First-principles data

compound & case & functional & remark & ¹⁷O quadrupolar coupling constant C_Q [MHz] \\
\hline
amorphous form of InGaZnO4 & O atom (bonded to 1 In, 1 Ga and 1 Zn; 2.80 Å from the defect) at an O vacancy holding one H (charge -1; as H on metal; the missing O was bonded to 3 In and 1 Zn; nearest metals Zn at 1.5 Å, Zn at 1.7 Å, Zn at 1.8 Å, Zn at 2.4 Å and Zn at 3.2 Å) & HSE06 on r2SCAN geometries & such values missed their lab check; a learned potential made the glass; metals trap two of the electrons, and in HSE06 such forms are almost never as stable as charge +1; includes a lasting rearrangement of the glass & 4.36 \\